First-principles data

## Fe2Au5As3 (Pm)
r²SCAN+rVV10 results
D_calc: 13.67 g/cm3
ΔE vs. competing phases: 36 meV/atom
E_coh: 3.85 eV/atom
electronic density of states at the Fermi level N(EF): 0.23 per eV per atom

## MnV3O6 (P1)
r²SCAN+U results
largest local moment: 4.08 Bohr magnetons
magnetisation μ0M: 0.00 T
ferromagnetic stabilization energy relative to the lowest competing magnetic order: -12.2 meV per magnetic atom

## Ag4RuO5 (P-1)
DFT (r2SCAN) results
net magnetic moment μ: 0.00 μB per atom

## Ag2Fe2ZrO5 (P1)
r²SCAN+U results
net magnetic moment μ: 0.03 μB per atom

## Mn2MoO6 (C2/c)
r²SCAN+U results
largest local moment: 4.16 Bohr magnetons
magnetisation μ0M: 0.85 T
ferromagnetic stabilization energy relative to the lowest competing magnetic order: 5 meV per magnetic atom

## La7Be3B39 (R3), plane: (0 0 1), along: 1 0 0
DFT (r2SCAN) results
theoretical shear strength of the (001) planes in the a direction: 25.7 GPa
shear strain γ at the maximum of the stress–strain curve: 21 %

## CoInSn2 (C2/m)
DFT (r2SCAN) results
D_calc: 7.99 g/cm3
ΔE vs. competing phases: 40 meV/atom
E_coh: 3.38 eV/atom
electronic density of states at the Fermi level N(EF): 0.32 per eV per atom

## K4HgCdAsP(11-20) surface (R3m)
DFT (r2SCAN) results
surface energy γ: 0.28 J m-2

## RhNb2O7 (C2221)
r²SCAN+rVV10 results
cell volume per atom: 11.4 Å³/atom

## Co3RhSi2 (R-3m)
DFT (r2SCAN) results
cell volume per atom: 11.5 Å³/atom

## Co2SnGe (P21/c)
DFT (r2SCAN) results
cell volume per atom: 14.6 Å³/atom

## GaHfSbO6 (P21/c)
r²SCAN+rVV10 results
D_calc: 7.83 g/cm3